First-principles data

1. SnPtS4 (space group C2/m, monoclinic), sheet, 2 ML: MS2 electron affinity 4.9 eV
2. AlN (aluminum nitride), (10-10) facet, d_slab = 13.5 Å: PBEsol electron affinity 3.0 eV; vs observed: AlN (P63mc): electron affinity 1.9 eV